Calculated properties

| compound | space group | case | method | remark | result |
|---|---|---|---|---|---|
| ZnV2MoO9 | No. 85 | - | DFT (r2SCAN) | without LO-TO splitting | highest zone-center phonon 1045 cm-1 |
| AcB6 | No. 221 | wavelength: 555, thickness: 10 | DFT-PBEsol | - | redness a* -12; yellowness b* -12; chroma C* 17; share of sunlight that a flat surface absorbs 42 %; transmittance of daylight through a film 10 nm thick 74 %; width of the hyperbolic range of photon energy 0.00 eV |
| AlAsO4 | Cmcm | - | a calculation of effective masses (r²SCAN on HSE06's structure, without spin-orbit coupling) | - | hole mass in the lightest direction 1.02 mₑ; hole mass in the heaviest direction 18.83 mₑ; holes' distance to the next band at their edge 0.12 eV; electrons' least distance to the next band, among the states near their edge 1.84 eV; holes' least distance to the next band, among the states near their edge 0.00 eV |
| Cd3PI2Br | Pm | - | HSE06 with spin-orbit coupling | - | Rashba coefficient of the valence edge in HSE06 0.11 eV Å; overall share of the conduction edge's spins on one axis in HSE06 71 %; excess of the least direct gap over the band gap with spin-orbit coupling in HSE06 0.00 eV; overall share of the valence edge's spins on one axis in HSE06 75 %; valley splitting of the valence edge in HSE06 0.000 meV |